{"compound": "an isolated pair of neutral F and Fe atoms", "system": "lowest electronic state found, relative to the separate atoms", "method": "scalar-relativistic LDA", "remark": "not checked against measurements", "interaction energy at a separation of 0.9 Å [eV]": 44.88, "interaction energy at a separation of 1 Å [eV]": 24.94, "interaction energy at a separation of 1.1 Å [eV]": 12.17, "interaction energy at a separation of 1.2 Å [eV]": 3.853, "interaction energy at a separation of 1.3 Å [eV]": -1.042, "interaction energy at a separation of 1.4 Å [eV]": -3.771}
{"compound": "gas-phase reaction LaI2 → LaI + I", "method": "a collision-limit estimate on ωB97M-V//PBE0-D3(BJ)", "remark": "not checked against measurements; spin-contaminated; a ground state's spin is unsure", "common logarithm of an upper bound on the high-pressure-limit rate constant in s⁻¹ at 200 °C": -24.3, "common logarithm of an upper bound on the high-pressure-limit rate constant in s⁻¹ at 300 °C": -17.4, "common logarithm of an upper bound on the high-pressure-limit rate constant in s⁻¹ at 400 °C": -12.6}
{"compound": "bare Cu(111) slab", "system": "C atom (bonded to F and 2 C, and to Cu of the surface; one of 2 alike) of intact adsorbed hexafluorobutadiene, adsorbate coverage of 1.14 per nm²", "method": "PBEsol ΔSCF on r2SCAN+rVV10 geometries", "remark": "its lab check passed, but had no case like this", "C 1s XPS peak position on a Fermi-referenced binding-energy scale calibrated with one measured line [eV]": 286.29}
{"compound": "polar orthorhombic HfO₂", "space_group": "Pca2₁, #29", "system": "substitutional tungsten impurity at the hafnium site", "method": "DD-RSH-CAM", "remark": "a further charge may be stable", "maximum stable charge state [e]": 2, "lowest value of q among the stable charge states [e]": -4}